Nb5CN4 (R-3m, No. 166) was studied in PET-MAD-S 1.6 (machine-learned potential) (remark: without LO-TO splitting), where its ω_max(Γ) equals 621 1/cm.